Crystal	Space group	Functional	K0 [GPa]
BaRhNiGa2	#119	HSE06	55
Sr2PdAl2Ga	#187	HSE06	46